Calculated properties

With ωB97M-V/SMD//B3LYP-D4, we obtain for aqueous-phase Ge–H scission of GeF3-H by the HF2⁻ ion (3 further explicit waters, etchant at 1 mol/L, associative path) (remark: this method missed its lab check) an electronic energy ΔE of the prereaction complex referenced to the free reactants of -18.5 kJ/mol, an electronic energy of formation of the first intermediate (adduct) from the isolated reactants of -83.3 kJ/mol, an electronic energy of the second transition state relative to the separated reactants (Ge-F forms and H transfer) of -72.6 kJ/mol, an electronic energy of the addition intermediate Int2 relative to the separated-reactant asymptote of -95.1 kJ/mol, an electronic energy of the third transition state relative to the separated reactants (Ge-H breaks and H transfer) of -20.1 kJ/mol and an electronic energy of the product complex relative to the isolated reactants of -130.1 kJ/mol. Calculations on the aqueous cleavage of the Si-N bond of Si(OH)3-NH2 (a cluster model of silicon nitride) by HF2⁻ (3 further explicit waters, etchant at 1 mol/L, associative path) with ωB97M-V/SMD//B3LYP-D4 (remark: this method missed its lab check) yield an electronic energy ΔE of the prereaction complex referenced to the free reactants of -61.2 kJ/mol, a relative electronic energy of TS1 (Si–F bond forming, separated reactants = 0) of -49.8 kJ/mol, an electronic energy change on forming the intermediate adduct from the isolated reactants of -112.3 kJ/mol, a ΔE(TS2, Si–N cleavage) relative to separated reactants of -89.8 kJ/mol and an electronic energy of the product complex relative to the isolated reactants of -117.2 kJ/mol.